{"formula": "Al₃PAs₂", "sg": "P3m1", "xc": "LDA", "remark": "without LO-TO splitting", "ω_max(Γ) [cm^-1]": 453}
{"formula": "LaPt₃Cu₂", "sg": "P6/mmm", "xc": "PBEsol", "remark": "without LO-TO splitting", "ω_max(Γ) [cm^-1]": 278}